{"compound": "TiN/HfO2 (2.6 nm)/SiO2 (0.4 nm) with 1 Y in the cap plane and 2 N in the oxygen plane", "method": "PBEsol interface line-up with HSE06 oxide band edges", "EWF [eV]": 4.37}